Si$_{8}$C$_{7}$Ge (space group Pmm2, #25), neutral carbon vacancy (site 5 of 5), pure-element reservoirs, 64-atom supercell by DFT-HSE06 (remark: doubtful: it includes the strain energy of another functional's geometry) → formation energy 4.20 eV
Ga2AlN2As (space group Pm), neutral As interstitial, 24-atom cell, from the pure elements by DFT (LDA) (remark: doubtful: it includes the strain energy of another functional's geometry) → formation energy 4.32 eV
Ti4AgCu3Al4 (space group Amm2), neutral Ti vacancy (next to 2 Ag, 7 Al, 3 Cu and 4 Ti), 36-atom cell, from the pure elements by DFT-PBEsol → formation energy 2.63 eV
Hf$_{2}$TiMo$_{3}$N$_{6}$ (space group P1, #1), neutral hafnium vacancy (site 2 of 2), pure-element reservoirs, 36-atom supercell by DFT-HSE06 (remark: doubtful: it includes the strain energy of another functional's geometry) → formation energy 4.28 eV
CoSi$_{4}$ (space group P3$_{1}$21, #152), neutral cobalt vacancy, 30-atom supercell, Si-rich conditions by DFT-HSE06 (remark: doubtful: it includes the strain energy of another functional's geometry) → formation energy 2.96 eV
Si2CGe (space group Cm), neutral Si vacancy (site 8 of 8), 48-atom cell, from the pure elements by r2SCAN+SOC (remark: doubtful: it includes the strain energy of another functional's geometry) → formation energy 0.08 eV
ScAuIn (space group P-62m, #189), neutral gold vacancy (next to 3 In and 6 Sc), pure-element reservoirs, 27-atom supercell by DFT-PBEsol → formation energy 2.31 eV
YOs$_{2}$Si$_{2}$ (space group I4/mmm, #139), neutral osmium antisite on the silicon site, pure-element reservoirs, 25-atom supercell by DFT-HSE06 (remark: doubtful: it includes the strain energy of another functional's geometry) → formation energy 2.87 eV
AgInBi (space group F-43m), neutral Ag-on-In antisite, 24-atom cell, from the pure elements by DFT-r2SCAN (remark: doubtful) → formation energy 0.24 eV
ordered In$_{0.4}$Al$_{0.6}$N (space group R3m, #160), neutral aluminum vacancy (site 2 of 3), pure-element reservoirs, 40-atom supercell by DFT-r2SCAN → formation energy 9.07 eV
Hf$_{2}$ZrS$_{4}$Te$_{2}$ (space group P-3m1, #164), neutral tellurium vacancy, pure-element reservoirs, 36-atom supercell by MS-PBEl (remark: doubtful: it includes the strain energy of another functional's geometry) → formation energy 2.71 eV
ordered InP$_{0.5}$As$_{0.5}$ (space group Cm, #8), neutral arsenic antisite on the phosphorus site (site 1 of 2), pure-element reservoirs, 32-atom supercell by DFT-HSE06 → formation energy -0.04 eV
Mg$_{2}$Cu$_{3}$Zn (space group P6$_{3}$/mmc, #194), neutral zinc antisite on the copper site, pure-element reservoirs, 36-atom supercell by PET-MAD-S 1.6 (machine-learned potential) → formation energy -0.16 eV
Rh3Cu5 (space group R-3m), neutral Cu vacancy (site 1 of 3), 32-atom cell, Cu-rich by DFT-HSE06 (remark: doubtful: it includes the strain energy of another functional's geometry) → formation energy 1.76 eV
ordered Sr$_{0.75}$Ca$_{0.25}$Rh$_{2}$ (space group Cm, #8), neutral strontium vacancy (next to 12 Rh and 4 Sr), pure-element reservoirs, 36-atom supercell by DFT-PBEsol → formation energy 3.02 eV
PbSn$_{2}$S$_{3}$ (space group P-1, #2), neutral tin antisite on the lead site, pure-element reservoirs, 36-atom supercell by DFT (LDA) (remark: doubtful: it includes the strain energy of another functional's geometry) → formation energy 0.02 eV